{"compound": "cubic LiRhCdSn", "space_group": "F-43m, cubic", "method": "r²SCAN+rVV10", "cell volume per atom [Å3/atom]": 16}